a collision-limit estimate on PBE0-D3(BJ) run on gas-phase reaction [Ge(OMe)2]2 → 2 Ge(OMe)2 (remark: not checked against measurements) finished: log10(k∞,max/s⁻¹) at 200 °C = 8.4, log10(k∞,max/s⁻¹) at 300 °C = 10.3, log10(k∞,max/s⁻¹) at 400 °C = 11.7
a collision-limit estimate on PBE0-D3(BJ) run on gas-phase reaction HfCp2Cl2 → HfCpCl2 + Cp (remark: not checked against measurements) finished: log10(k∞,max/s⁻¹) at 200 °C = -20.1, log10(k∞,max/s⁻¹) at 300 °C = -13.0, log10(k∞,max/s⁻¹) at 400 °C = -8.0
a collision-limit estimate on r2SCAN-D4//PBE0-D3(BJ) run on gas-phase reaction BH2F → BHF + H (remark: not checked against measurements) finished: log10(k∞,max/s⁻¹) at 200 °C = -29.0, log10(k∞,max/s⁻¹) at 300 °C = -21.0, log10(k∞,max/s⁻¹) at 400 °C = -15.3
a collision-limit estimate on PBE0-D3(BJ) run on gas-phase reaction BiMe2Cl → BiMe2 + Cl (remark: not checked against measurements) finished: log10(k∞,max/s⁻¹) at 200 °C = -19.9, log10(k∞,max/s⁻¹) at 300 °C = -13.6, log10(k∞,max/s⁻¹) at 400 °C = -9.2
a collision-limit estimate on PBE0-D3(BJ) run on gas-phase reaction SnMe3(SiCl3) → SnMe3 + SiCl3 (remark: not checked against measurements) finished: log10(k∞,max/s⁻¹) at 200 °C = -12.2, log10(k∞,max/s⁻¹) at 300 °C = -6.7, log10(k∞,max/s⁻¹) at 400 °C = -2.8
a collision-limit estimate on PBE0-D3(BJ) run on gas-phase reaction MoCl5(PH3) → MoCl5 + PH3 (remark: not checked against measurements) finished: log10(k∞,max/s⁻¹) at 200 °C = 9.2, log10(k∞,max/s⁻¹) at 300 °C = 10.5, log10(k∞,max/s⁻¹) at 400 °C = 11.4
a collision-limit estimate on PBE0-D3(BJ) run on gas-phase reaction ZnCl2 → ZnCl + Cl (remark: not checked against measurements) finished: log10(k∞,max/s⁻¹) at 200 °C = -29.6, log10(k∞,max/s⁻¹) at 300 °C = -21.4, log10(k∞,max/s⁻¹) at 400 °C = -15.7
a collision-limit estimate on PBE0-D3(BJ) run on gas-phase reaction ZrF2Cl2 → ZrFCl2 + F (remark: not checked against measurements) finished: log10(k∞,max/s⁻¹) at 200 °C = -51.6, log10(k∞,max/s⁻¹) at 300 °C = -39.6, log10(k∞,max/s⁻¹) at 400 °C = -31.2
a collision-limit estimate on PBE0-D3(BJ) run on gas-phase reaction AlH2(OtBu) → AlH(OtBu) + H (remark: not checked against measurements) finished: log10(k∞,max/s⁻¹) at 200 °C = -19.7, log10(k∞,max/s⁻¹) at 300 °C = -13.3, log10(k∞,max/s⁻¹) at 400 °C = -8.9
a collision-limit estimate on CCSD(T)//PBE0-D3(BJ) run on gas-phase reaction Bi(OMe)3 → Bi(OMe)2 + OMe (remark: not checked against measurements) finished: log10(k∞,max/s⁻¹) at 200 °C = -11.3, log10(k∞,max/s⁻¹) at 300 °C = -6.0, log10(k∞,max/s⁻¹) at 400 °C = -2.3
a collision-limit estimate on PBE0-D3(BJ) run on gas-phase reaction ZrCp2(NEtMe)2 → ZrCp2(NEtMe) + NEtMe (remark: not checked against measurements) finished: log10(k∞,max/s⁻¹) at 200 °C = -8.7, log10(k∞,max/s⁻¹) at 300 °C = -3.5, log10(k∞,max/s⁻¹) at 400 °C = 0.1
a collision-limit estimate on PBE0-D3(BJ) run on gas-phase reaction [Sc(SH)3]2 → 2 Sc(SH)3 (remark: not checked against measurements) finished: log10(k∞,max/s⁻¹) at 200 °C = -5.4, log10(k∞,max/s⁻¹) at 300 °C = -0.9, log10(k∞,max/s⁻¹) at 400 °C = 2.3
a collision-limit estimate on ωB97M-V//PBE0-D3(BJ) run on gas-phase reaction TaOCl3 → TaOCl2 + Cl (remark: not checked against measurements) finished: log10(k∞,max/s⁻¹) at 200 °C = -34.1, log10(k∞,max/s⁻¹) at 300 °C = -25.2, log10(k∞,max/s⁻¹) at 400 °C = -18.9
a collision-limit estimate on CCSD(T)//PBE0-D3(BJ) run on gas-phase reaction SiMe3(StBu) → SiMe3 + StBu (remark: not checked against measurements) finished: log10(k∞,max/s⁻¹) at 200 °C = -21.6, log10(k∞,max/s⁻¹) at 300 °C = -14.4, log10(k∞,max/s⁻¹) at 400 °C = -9.4
a collision-limit estimate on ωB97M-V//PBE0-D3(BJ) run on gas-phase reaction [PbH2]2 → 2 PbH2 (remark: not checked against measurements) finished: log10(k∞,max/s⁻¹) at 200 °C = 2.9, log10(k∞,max/s⁻¹) at 300 °C = 5.3, log10(k∞,max/s⁻¹) at 400 °C = 7.0
a collision-limit estimate on ωB97M(2)//PBE0-D3(BJ) run on gas-phase reaction RhCl(CO)2 → Rh(CO)2 + Cl (remark: not checked against measurements) finished: log10(k∞,max/s⁻¹) at 200 °C = -23.9, log10(k∞,max/s⁻¹) at 300 °C = -16.8, log10(k∞,max/s⁻¹) at 400 °C = -11.7